Crystal & Case & Theory & Remark & Polar displacement in the film's middle as a share of the bulk's (along the bulk's direction) [%] & Polar displacement of the cations relative to the anions in the film's middle (in-plane magnitude) [Å] & Polar displacement of the cations relative to the anions in the film's middle (toward the positive face) [Å] \\
\hline
free-standing (111) slab of polar orthorhombic (Pca21) HfO₂ with 10 cation layers & polar c axis, 45 Å² surface cell with 4 H₂O adsorbed per face and 1 H⁺ moved from the P+ face to the P− face & r²SCAN+rVV10 & not checked against measurements & 103 & 0.234 & 0.180 \\